YCBr [C2/m] by r2SCAN+rVV10 → mass density 4.66 g/cm^3, E_hull (compound itself excluded from the hull) -8 meV/atom, cohesive energy per atom 5.82 eV/atom, density of states at the Fermi energy 0.25 per eV per atom
caesium hexafluorohafnate [Fm-3m] by DFT-r2SCAN → mass density 4.72 g/cm^3, E_hull (compound itself excluded from the hull) 32 meV/atom, cohesive energy per atom 5.13 eV/atom
NaIrS2 [R3m] by DFT-r2SCAN → mass density 6.39 g/cm^3, E_hull (compound itself excluded from the hull) 31 meV/atom, cohesive energy per atom 4.36 eV/atom
ThIrBeSi₂ [I4mm] by r2SCAN+rVV10 → mass density 9.74 g/cm^3, cohesive energy per atom 6.25 eV/atom, density of states at the Fermi energy 0.278 per eV per atom
caesium sulphide [Fm-3m] by r2SCAN+rVV10 → mass density 3.76 g/cm^3, E_hull (compound itself excluded from the hull) 15 meV/atom, cohesive energy per atom 2.81 eV/atom [experimental value: Cs2S (Pnma): density 4.19 g/cm³ (direct density measurement), cohesive energy 188.6 kcal/mol, or 2.726 eV per atom (experimental atomization energy per formula unit)]
sodium azanide [Amm2] by r2SCAN+D3 → mass density 1.85 g/cm^3, E_hull (compound itself excluded from the hull) 40 meV/atom [experimental value: NaNH2 (Fddd): density 1.39 g/cm³ (298 K)]
Sr₂Si₅N₈ [Pmn2₁] by DFT-r2SCAN → mass density 3.90 g/cm^3, E_hull (compound itself excluded from the hull) -48 meV/atom, cohesive energy per atom 5.74 eV/atom
Bi2HgSe2Br4 [C2/m] by DFT-r2SCAN → mass density 6.63 g/cm^3, E_hull (compound itself excluded from the hull) 19 meV/atom, cohesive energy per atom 2.34 eV/atom
KSb₃O₄I₂ [P1] by DFT-r2SCAN → mass density 4.87 g/cm^3, E_hull (compound itself excluded from the hull) 53 meV/atom, cohesive energy per atom 3.51 eV/atom
ZrP₂O₆ [R-3] by vdW-DF3-opt2 → mass density 3.05 g/cm^3, E_hull (compound itself excluded from the hull) 22 meV/atom
Sr₃Rh(CN)₃ [P6₃/m] by DFT-r2SCAN → mass density 3.97 g/cm^3, cohesive energy per atom 5.54 eV/atom
NaLi₂H₃ [P-3m1] by DFT-r2SCAN → mass density 1.11 g/cm^3, E_hull (compound itself excluded from the hull) 41 meV/atom, cohesive energy per atom 2.24 eV/atom
TlPbSb [P-6m2] by DFT (LDA) → mass density 10.52 g/cm^3, density of states at the Fermi energy 0.46 per eV per atom
beta-Zn2P2O7 [C2/m] by DFT-r2SCAN → mass density 4.28 g/cm^3, E_hull (compound itself excluded from the hull) 10 meV/atom, cohesive energy per atom 4.87 eV/atom [experimental value: Zn2P2O7 (α, C2/c): density 4.13 g/cm³ (single crystal, X-ray density, X-ray diffraction)]
LaAuSiH [P3m1] by DFT-PBEsol → mass density 9.05 g/cm^3, density of states at the Fermi energy 0.52 per eV per atom
Nb₂RhH₂ [I4/mmm] by DFT-PBE → mass density 9.01 g/cm^3, E_hull (compound itself excluded from the hull) -19 meV/atom, cohesive energy per atom 5.18 eV/atom, density of states at the Fermi energy 0.23 per eV per atom
Ge2TeSe [Cm] by rev-vdW-DF2 → mass density 5.76 g/cm^3, E_hull (compound itself excluded from the hull) 9 meV/atom
PbBiAuF8 [I-4] by DFT-r2SCAN → mass density 5.69 g/cm^3, E_hull (compound itself excluded from the hull) 163 meV/atom, cohesive energy per atom 3.37 eV/atom
TiAu₂Zn [P4/mmm] by DFT-r2SCAN → mass density 12.61 g/cm^3, cohesive energy per atom 3.53 eV/atom, density of states at the Fermi energy 0.419 per eV per atom
LuIn₂ [Cmmm] by DFT-r2SCAN → mass density 9.31 g/cm^3, E_hull (compound itself excluded from the hull) -13 meV/atom, cohesive energy per atom 3.52 eV/atom, density of states at the Fermi energy 0.40 per eV per atom
Pr2ScIrO6 [P21/c] by DFT-r2SCAN → mass density 7.98 g/cm^3, E_hull (compound itself excluded from the hull) 27 meV/atom
MgRh₂ [Fd-3m] by DFT-r2SCAN → mass density 8.06 g/cm^3, E_hull (compound itself excluded from the hull) 82 meV/atom, cohesive energy per atom 4.45 eV/atom, density of states at the Fermi energy 0.94 per eV per atom
NbOF₂ [C2] by r2SCAN+D4 → mass density 4.65 g/cm^3, E_hull (compound itself excluded from the hull) 149 meV/atom
IrI3 [C2/m] by r2SCAN+rVV10 → mass density 7.26 g/cm^3, E_hull (compound itself excluded from the hull) -99 meV/atom, cohesive energy per atom 3.19 eV/atom [experimental value: density 7.4 g/cm³ (monoclinic)]